DFT results

| Formula | Space group | System | Method | Remark | Mean electron effective mass [electron masses] |
|---|---|---|---|---|---|
| cubic CsGeBr3 | Pm-3m | on the lattice of CsCdBr3 | PBE+D3(BJ)+SOC | doubtful: the gap is so narrow that the bands may be inverted | 0.06 |